Simulation summary

When a pair made of a hafnium-on-yttrium substitution and a nitrogen-on-oxygen substitution in cubic Y₂O₃ in Ia-3 (charge 0, on the Y site with 6 O at 2.25 to 2.33 Å, atom: N with 1 Hf at 2.03 Å and 3 Y at 2.27 to 2.35 Å, part of the defect) is calculated with r²SCAN ΔSCF (remark: such values missed their lab check), the core-level N 1s binding-energy shift (relative to N on O's site at charge -1) is 0.75 eV, the initial-state part of the N 1s shift (relative to N on O's site at charge -1) is 0.70 eV and the final-state (screening) part of the N 1s shift (relative to N on O's site at charge -1) is 0.05 eV. We ran PBEsol ΔSCF on HSE06 geometries on an N atom (bonded to 3 Si at 1.67 to 1.79 Å; 3.3 Å from the defect's centre; 4.1 Å into the amorphous Si3N4 from the interface) at a Si dangling bond (backed by three N) with B in place of the Si (charge 0; 6.6 Å into the amorphous Si3N4 from the interface) in a stack of SiO2 on Si3N4 (remark: atoms' shifts narrowly missed their lab check; one small model of the interface) and found that its core-level N 1s binding-energy shift (relative to the mean line inside the amorphous Si3N4 without the defect) is -0.15 eV, its initial-state part of the N 1s shift (relative to the mean line inside the amorphous Si3N4 without the defect) is -0.23 eV and its final-state (screening) part of the N 1s shift (relative to the mean line inside the amorphous Si3N4 without the defect) is 0.08 eV. We ran PBEsol ΔSCF on r²SCAN geometries on Ge on Ga's site next to Li on Ga's site in wurtzite GaN in P63mc (charge -1, atom: N with 1 Ge at 1.82 Å, 2 Ga at 1.92 Å and 1 Li at 2.09 Å, 1.8 Å from the defect) (remark: such values missed their lab check) and found that its core-level N 1s binding-energy shift (relative to the perfect crystal) is -0.68 eV. We ran HSE06 ΔSCF on r²SCAN+rVV10 geometries on an N atom (in C12H29N3Ta; bonded to C and Ta, and to Si of the surface) of reacted Ta(NtBu)(NEt2)3 (split into C12H29N3Ta (on Si) and C4H10N (on Si)) on bare Si(100) p(2×2) surface with tilted dimers (coverage 0.42 per nm²) (remark: not checked against measurements; other products may be lower) and found that its core-level N 1s binding-energy shift (relative to N bonded to C and Ta in gaseous Ta(NtBu)(NEt2)3) is 1.45 eV. When an N atom (in C7H12NOZr; bonded to 2 C and Zr, and to Zr of the surface) of the adsorbed product of the step O-Zr(C5H5)(NMe2)2* + H2O → O-Zr(C5H5)(NMe2)(OH)* + HNMe2 (earlier: ZrCp(NMe2)3 binds at O-H and loses NMe2 as HNMe2) on (-111)-oriented monoclinic ZrO₂ after surface hydroxylation (4.5 × 10¹⁴ OH/cm² in bridging sites) (coverage 0.75 per nm²) is calculated with r²SCAN ΔSCF on r²SCAN+rVV10 geometries (remark: not checked against measurements; the product may have lower forms), the core-level N 1s binding-energy shift (relative to N bonded to 2 C and Zr in gaseous ZrCp(NMe2)3, a mean over 3 such atoms) is -0.14 eV, the initial-state part of the N 1s shift (relative to N bonded to 2 C and Zr in gaseous ZrCp(NMe2)3, a mean over 3 such atoms) is 0.85 eV and the final-state (screening) part of the N 1s shift (relative to N bonded to 2 C and Zr in gaseous ZrCp(NMe2)3, a mean over 3 such atoms) is -0.99 eV. When an N atom (bonded to 1 H at 1.02 Å and 2 Si at 1.67 to 1.72 Å; 5.7 Å from the defect's centre; 1.5 Å into the amorphous Si3N4 from the interface) at an N vacancy (charge -1; 1.2 Å into the amorphous Si3N4 from the interface) in a stack of Si₃N₄/Si(111) is calculated with HSE06 ΔSCF (remark: atoms' shifts narrowly missed their lab check; one small model of the interface), the core-level N 1s binding-energy shift (relative to the same atom without the defect) is -0.32 eV. When an N atom (in C4H13N2OSn; bonded to 2 C and Sn) of the adsorbed product of the step O-Sn(NMe2)3* + H2O → O-Sn(NMe2)2(OH)* + HNMe2 (earlier: Sn(NMe2)4 binds at O-H and loses NMe2 as HNMe2) on amorphous InGaZnO₄ surface with OH at an areal density of 6.9 nm⁻² (coverage 0.86 per nm²) is calculated with r²SCAN ΔSCF on r²SCAN+rVV10 geometries (remark: not checked against measurements; one small patch, and a learned potential made the glass; the surface is metastable, as it has a lower form; the product may have lower forms), the core-level N 1s binding-energy shift (relative to N bonded to 2 C and Sn in gaseous Sn(NMe2)4) is -1.34 eV, the initial-state part of the N 1s shift (relative to N bonded to 2 C and Sn in gaseous Sn(NMe2)4) is -0.47 eV and the final-state (screening) part of the N 1s shift (relative to N bonded to 2 C and Sn in gaseous Sn(NMe2)4) is -0.87 eV. When an N atom (bonded to 2 C and Hf, and to Cu of the surface; one of 3 alike) of intact adsorbed HfCp(NMe2)3 on bare Cu(100) (coverage 0.99 per nm²) is calculated with RPBE ΔSCF on r²SCAN+rVV10 geometries (remark: not checked against measurements), the core-level N 1s binding-energy shift (relative to N bonded to 2 C and Hf in gaseous HfCp(NMe2)3, a mean over 3 such atoms, after adding the adsorbate-free surface's work function) is 0.33 eV. When an N atom (bonded to 2 H and C, and to Al of the surface; donating 2 H bonds to F) of intact adsorbed aniline on AlN(0001) with 0.75 F per top-layer Al atom (coverage 1.00 per nm²) is calculated with HSE06 ΔSCF on r²SCAN+rVV10 geometries (remark: not checked against measurements; the slab has an unscreened polarization field; a bond of the surface opens), the core-level N 1s binding-energy shift (relative to N bonded to 2 H and C in gaseous aniline) is 1.83 eV. We ran HSE06 ΔSCF on r²SCAN geometries on a pair made of a boron antisite on the nitrogen site and a boron antisite on the nitrogen site in hexagonal BN (at the measured lattice, charge -2, atom: N with 3 B at 1.38 to 1.44 Å, 2.5 Å from the defect) (remark: such values missed their lab check) and found that its core-level N 1s binding-energy shift (relative to the perfect crystal) is -2.88 eV. We ran PBEsol ΔSCF on r²SCAN+rVV10 geometries on an N atom (bonded to H and 2 C, and to Ir of the surface) of intact adsorbed HNEtMe on (2×2)-O_fcc/Ir(111) at θ_O = 0.25 (coverage 0.98 per nm²) (remark: not checked against measurements) and found that its core-level N 1s binding-energy shift (relative to N bonded to H and 2 C in gaseous HNEtMe, after adding the adsorbate-free surface's work function) is 0.76 eV. When an N atom (in H3N2; bonded to 2 H and N, and to Zn of the surface) of the adsorbed product of the step N2H4 → NHNH2* + H* (N2H4 dissociates at a bond to H) on bare wurtzite ZnO(10-10) surface (coverage 0.75 per nm²) is calculated with r²SCAN ΔSCF on r²SCAN+rVV10 geometries (remark: not checked against measurements; the product may have lower forms), the core-level N 1s binding-energy shift (relative to N bonded to 2 H and N in gaseous N2H4) is -0.47 eV, the initial-state part of the N 1s shift (relative to N bonded to 2 H and N in gaseous N2H4) is 1.73 eV and the final-state (screening) part of the N 1s shift (relative to N bonded to 2 H and N in gaseous N2H4) is -2.20 eV. When an N atom (bonded to 4 Ga at 1.91 to 1.96 Å; 3.2 Å from the defect's centre; 1.6 Å into the GaN from the interface at the Ga face (0001) of GaN) at an N vacancy with added O (charge +1; 1.6 Å into the GaN from the interface at the Ga face (0001) of GaN) in a stack of Al₀.₂₅Ga₀.₇₅N/GaN(0001) with the Al₀.₂₅Ga₀.₇₅N coherently strained to the substrate is calculated with PBEsol ΔSCF on HSE06 geometries (remark: atoms' shifts narrowly missed their lab check; one small model of the interface; the alloy is an ordered stand-in), the core-level N 1s binding-energy shift (relative to the same atom without the defect) is 0.43 eV, the initial-state part of the N 1s shift (relative to the same atom without the defect) is 0.42 eV and the final-state (screening) part of the N 1s shift (relative to the same atom without the defect) is 0.01 eV. When an N atom (bonded to 2 C and W, and to Ti of the surface) of intact adsorbed W(NtBu)2(NMe2)2 on TiSi₂(001) (Strukturbericht C54, clean surface) (coverage 0.64 per nm²) is calculated with r²SCAN ΔSCF on r²SCAN+rVV10 geometries (remark: not checked against measurements; the thin slab distorts; the surface is metastable, as it has a lower form; partly dissociated, with a bond stretched by over 18%; a bond of the surface opens), the core-level N 1s binding-energy shift (relative to N bonded to 2 C and W in gaseous W(NtBu)2(NMe2)2, after adding the adsorbate-free surface's work function) is -1.61 eV, the initial-state part of the N 1s shift (relative to N bonded to 2 C and W in gaseous W(NtBu)2(NMe2)2, after adding the adsorbate-free surface's work function) is 0.35 eV and the final-state (screening) part of the N 1s shift (relative to N bonded to 2 C and W in gaseous W(NtBu)2(NMe2)2, after adding the adsorbate-free surface's work function) is -1.96 eV. When an N atom (bonded to 2 Al at 1.84 to 1.94 Å and 2 Ga at 1.90 to 1.91 Å; 4.6 Å from the defect's centre; 1.3 Å into the Al0.25Ga0.75N from the interface at the N face (000-1) of Al0.25Ga0.75N) at an N vacancy (charge +3; 5.8 Å into the Al0.25Ga0.75N from the interface at the N face (000-1) of Al0.25Ga0.75N) in a stack of Si3N4 on the polar faces of Al0.25Ga0.75N is calculated with r²SCAN ΔSCF on HSE06 geometries (remark: atoms' shifts narrowly missed their lab check; one small model of the interface), the core-level N 1s binding-energy shift (relative to the same atom without the defect) is 1.85 eV.